[r²SCAN+D3(BJ)-ATM] VSnO4 (I41md), (100) surface, 9.8 Å film: density of states within about 0.2 eV of the Fermi level = 0.171 states/eV per atom, spin polarisation near the Fermi level = 100 %, largest spin moment on one atom = 1.396 μB
[PET-OMat-S (machine-learned potential)] Y4Ga3Al (Pmm2), neutral Ga vacancy (site 3 of 3), 32-atom cell, from the pure elements: formation energy = 2.21 eV
[r²SCAN+D3(BJ)-ATM] Mg3Ir2CuIn3 (P-62m, No. 189), (10-10) surface, 6.6 Å film: theoretical band gap = 0.00 eV
[r²SCAN+D3(BJ)-ATM] CsRb4F5 (C2/m, No. 12), (010) surface, 8.0 Å film: surface energy = 0.42 J/m²
[r2SCAN] Sn2Ge2STe3 (R3m, No. 160), indium atom occupying a tin lattice site (3-fold site), 1 in 8: lattice constant a = 4.227 Å, lattice constant c = 44.05 Å, mean distance from the doped site to its 3 nearest neighbours = 2.936 Å, change in volume per atom = -1.059 %
[MS0] Pd4Ag (R-3m, No. 166), neutral missing silver atom, 35-atom cell, Pd-rich (remark: doubtful: it includes the strain energy of another functional's geometry): formation energy = 1.25 eV
[HSE06] Sc2FeC2 (C2/m) (remark: doubtful: it includes the strain energy of another functional's geometry): formation energy = -0.36 eV per atom
[HSE06] TiNiCuAl (F-43m), (110) surface, 6.2 Å film: density of states within about 0.2 eV of the Fermi level = 0.423 states/eV per atom
[AM05] PdAu2Sn2Sb2 (C2/m, No. 12), (110) surface, 3.9 Å film: theoretical band gap = 0.00 eV
[HSE12s] Ru4CuAl5, thin film exposing the (110) face, about 9 Å thick ({310} on the underlying cubic axes): work function = 4.42 eV
[HSE06] Rb4HClBr2 (P2/m, No. 10): theoretical band gap = 4.50 eV
[HSE06] Ti2In5, (100) film, about 10 Å thick, with Cd for the outermost In: magnetic moment = 0.39 μB per atom
[PBEsol] Sc3NiC4 (Immm): theoretical band gap = 0.00 eV; vs observed: band gap = 0 eV (a metal, no gap)
[r²SCAN+rVV10] Zn8Se3Te5 (P3m1), P substituting for Te (site 5 of 5), 1 in 15 (remark: doubtful: it includes the strain energy of another functional's geometry): substitution energy = 1.05 eV
[HSE06] Zn2In3AlO8 (R-3m, No. 166), tin atom occupying an indium lattice site, 1 in 6: theoretical widest gap near the Fermi level = 2.727 eV, theoretical gap between filled and empty levels = 0.000 eV
[HSE06] VIr3 (Pm-3m, No. 221), cadmium atom occupying a vanadium lattice site, 1 in 8: substitution energy = 2.89 eV
[PBEsol] Y3ScO (R-3m), Cl substituting for O, 1 in 7: substitution energy = 3.14 eV
[TASK] Sr4SeSI4 (C2/m): hole mass (harmonic mean over directions) = 0.903 m_e
[r2SCAN] thallium nickelate (Pnma, No. 62), (100) surface, 5.3 Å film: electron affinity = 5.98 eV
[r2SCAN] CuGa2AsSe2 (I-4m2): lattice constant a = 3.962 Å, lattice constant c = 16.94 Å
[PBEsol] La2ZnIn (P4/mmm, No. 123), (110) surface, 8.0 Å film: work function = 3.23 eV
[HSE06] MgPb4S4Se (C2/m, No. 12), phosphorus atom occupying a selenium lattice site, 1 in 5: theoretical widest gap near the Fermi level = 1.017 eV, theoretical gap between filled and empty levels = 0.000 eV
[BEEF-vdW] BaGa3Al4 (P4/mmm, No. 123), germanium atom occupying a gallium lattice site (8-fold site), 1 in 24: density of states within about 0.4 eV of the Fermi level = 0.241 states/eV per atom
[r²SCAN+D3(BJ)-ATM] TaMoO4 (I4_1md, No. 109), (110) surface, 9.7 Å film: work function = 5.17 eV